Computed values

| Formula | Case | Method | Remark | Result |
|---|---|---|---|---|
| one Zr atom filling a single Si vacancy 4.9 Å beneath the Ni/Si-terminated (111) facet of NiSi | cell edges b₀ < a₀ < c₀ | BEEF-vdW on rescaled rev-vdW-DF2 geometries | the same calculation in rev-vdW-DF2 missed its lab check on pure metals | formation energy of substitutional Zr on the Si site (referenced to the elemental solids) 0.52 eV |
| one Zr atom on a free-standing pristine SnS2 monolayer with the octahedral 1T structure | - | rev-vdW-DF2 on r2SCAN+rVV10 geometries | the same calculation in r2SCAN+rVV10 missed its lab check; may not be converged; a lower state that displaces an atom of the sheet isn't counted | E_ads at the most favorable site, referenced to the isolated atom, positive for binding 6.94 eV |
| interstitial Y in amorphous MoN | optimized from starting points in the largest free-volume pockets, avg. over sites | PBEsol on r2SCAN geometries | the same calculation in r2SCAN missed its lab check; a learned potential made the glass; other atoms move most in some hops; the glass settled further at some sites; single hops understate the barrier to diffusion | lowest single-hop migration barrier 1.92 eV; E_sol at the saddle point of the easiest hop, referenced to bulk Y -0.84 eV |
| the gas-phase protolysis Ti(CH3)Cl3 + (CH3)3CNH2 → Ti((CH3)3CNH)(CH3)Cl2 + HCl | - | PBE0-D3(BJ)//ωB97X-D3(BJ) | the same calculation in ωB97M-V missed its lab check on transition metals' reaction enthalpies | 298 K reaction enthalpy 55.1 kJ mol⁻¹ |